Computed values

substitutional Ta at the Cu site 1.0 Å below the Al-terminated θ-CuAl$_{2}$(001) surface | rev-vdW-DF2 | height of Ta above the clean surface's top atoms -0.75 Å | displacement of Ta from the lattice site 0.42 Å | distance from Ta to the nearest Al 2.68 Å | distance from Ta to the nearest Cu 2.72 Å | Bader charge of Ta -0.81 e | largest displacement of a host atom 1.03 Å
substitutional Ta on one Si site 3.0 Å below the Si-terminated NiSi$_{2}$(111) surface | rev-vdW-DF2 | height of Ta above the clean surface's top atoms -2.91 Å | displacement of Ta from the lattice site 0.13 Å | distance from Ta to the nearest Ni 2.40 Å | distance from Ta to the nearest Si 2.70 Å | Bader charge of Ta 1.16 e | largest displacement of a host atom 0.21 Å
Ta in place of one Ir atom 0.8 Å below the Si-terminated IrSi(011) surface, axes b < a < c | rev-vdW-DF2 | height of Ta above the clean surface's top atoms -0.77 Å | displacement of Ta from the lattice site 0.28 Å | distance from Ta to the nearest Si 2.56 Å | distance from Ta to the nearest Ir 2.66 Å | Bader charge of Ta 1.24 e | largest displacement of a host atom 0.42 Å
substitutional Ta on one Si site 4.1 Å below the Si-terminated NbSi$_{2}$(10$\bar{1}$2) surface | rev-vdW-DF2 | height of Ta above the clean surface's top atoms -3.99 Å | displacement of Ta from the lattice site 0.20 Å | distance from Ta to the nearest Si 2.67 Å | distance from Ta to the nearest Nb 2.71 Å | Bader charge of Ta 0.58 e | largest displacement of a host atom 0.25 Å
one substitutional tantalum atom on the molybdenum sublattice 4.6 Å below the hexagonal MoSi$_{2}$(10$\bar{1}$1) surface terminated by silicon | rev-vdW-DF2 | height of Ta above the clean surface's top atoms -4.54 Å | displacement of Ta from the lattice site 0.03 Å | distance from Ta to the nearest Si 2.57 Å | Bader charge of Ta 0.81 e | largest displacement of a host atom 0.06 Å